{"compound": "orthorhombic Ti2AlO5", "space_group": "#63", "system": "(001) surface, 9.7 Å thick", "method": "GGA-PBEsol", "DOS within ~0.2 eV of E_F [states/eV per atom]": 0.566}
{"compound": "Cs2PtF4Cl2", "space_group": "I4/mmm", "system": "(100) surface, 10.4 Å film", "method": "LDA", "E_vac − E_VBM [eV]": 6.73}
{"compound": "orthorhombic Ba2LaAcO4I2", "space_group": "#38", "method": "optPBE-vdW", "formation energy from the elements [eV per atom]": -3.09}
{"compound": "IrNiO4", "system": "(010) film, about 12 Å thick ({110} on the underlying tetragonal axes), with C for the outermost O", "method": "GGA-PBEsol", "magnetization M [μB per atom]": 0.07}
{"compound": "Ti2GaC MAX phase", "space_group": "P63/mmc", "method": "HSE", "DOS within ~0.4 eV of E_F [states/eV per atom]": 0.271}
{"compound": "tetragonal MoIr2Co", "space_group": "#139", "method": "GGA-PBEsol", "elastic tensor component C12 [GPa]": 247.8, "elastic tensor component C13 [GPa]": 222.5, "elastic tensor component C33 [GPa]": 488.2, "elastic tensor component C44 [GPa]": 199.2, "largest on-site spin moment [Bohr magnetons]": 1.064, "ν_VRH": 0.266}
{"compound": "tetragonal Co3PtAl4", "space_group": "#123", "system": "Al-site Si, 1 out of 16", "method": "r2SCAN+SOC", "DOS within ~0.4 eV of E_F [states/eV per atom]": 0.451}
{"compound": "tetragonal Mg12PtIn3", "space_group": "#123", "system": "neutral Pt interstitial, supercell size: 32 atoms", "method": "r²SCAN", "maximum change in position of a host atom [Å]": 0.911}
{"compound": "cubic Mg3HgTe4", "space_group": "#215", "method": "r²SCAN", "unit-cell edge length a [Å]": 6.491}
{"compound": "monoclinic PbSnSSe", "space_group": "#10", "system": "Pb-site Bi (next to 4 S and 2 Se), 1 out of 8", "method": "HSE", "remark": "doubtful: the cells may differ in a second way, such as a distortion that only some of them made, so their differences needn't come from the stated change", "substitution energy E_sub [eV]": 0.93}
{"compound": "monoclinic CrCo5", "space_group": "#8", "system": "(010) surface, 7.4 Å thick", "method": "GGA-PBEsol", "remark": "doubtful", "DOS within ~0.2 eV of E_F [states/eV per atom]": 1.330}
{"compound": "rhombohedral Ca4Ag2ZnGa", "space_group": "#166", "system": "(11-20) surface, 12.8 Å thick", "method": "GGA-PBEsol", "surface energy γ [J/m^2]": 0.75}
{"compound": "orthorhombic GaAl4N5", "space_group": "#71", "method": "PET-OMAD-S (machine-learned potential)", "cell volume per atom [Å³ per atom]": 8.5}
{"compound": "monoclinic TaW2Mo8", "space_group": "#12", "system": "(001) surface, 17.8 Å thick", "method": "PET-MAD-S 1.6 (machine-learned potential)", "surface energy γ [J/m^2]": 3.48}
{"compound": "hexagonal VNiGa", "space_group": "#194", "method": "HSE03", "DOS within ~0.2 eV of E_F [states/eV per atom]": 0.712}
{"compound": "orthorhombic Au6Ag5In", "space_group": "#71", "system": "(001) surface, 12.2 Å thick", "method": "AM05", "workfunction [eV]": 4.33}
{"compound": "rhombohedral MgPt2Zn2Ga2", "space_group": "#166", "system": "(11-20) surface, 8.6 Å thick", "method": "r2SCAN+D3(BJ)-ATM", "workfunction [eV]": 4.52}
{"compound": "orthorhombic RhAsS", "space_group": "#29", "method": "RS-DDH", "computed largest energy gap near the Fermi level [eV]": 1.501, "computed energy separation between the highest filled and lowest empty states [eV]": 1.501, "measured": "RhAsS (phase not stated): band gap = 1.2 eV"}
{"compound": "Co3In2O8", "space_group": "C2/m", "system": "neutral Co vacancy (site 2 of 2), 26-atom cell", "method": "LDA", "DOS within ~0.4 eV of E_F [states/eV per atom]": 0.566, "spin polarization near E_F [%]": -43.98, "cell spin magnetic moment [Bohr magnetons]": 4.952, "largest on-site spin moment [Bohr magnetons]": 0.952}
{"compound": "tetragonal Pd2CuSn", "space_group": "#123", "method": "HSE", "DOS within ~0.4 eV of E_F [states/eV per atom]": 0.309}
{"compound": "monoclinic TiVSi4", "space_group": "#12", "system": "(001) surface, 7.1 Å thick", "method": "r²SCAN", "workfunction [eV]": 4.44}
{"compound": "cubic Sn2F3Cl", "space_group": "#198", "system": "neutral missing Cl atom, pure-element reservoirs, 24-atom supercell", "method": "GGA-PBEsol", "E_form [eV]": 3.40}
{"compound": "cubic LaPd7", "space_group": "#225", "system": "neutral missing La atom, Pd-rich limit, 32-atom supercell", "method": "r2SCAN+SOC", "remark": "doubtful: it includes the strain energy of another functional's geometry", "E_form [eV]": 1.35}
{"compound": "tetragonal Tl2MnCl2Br4", "space_group": "#139", "system": "(101) surface, 22.8 Å thick", "method": "r²SCAN", "electron affinity [eV]": 6.12}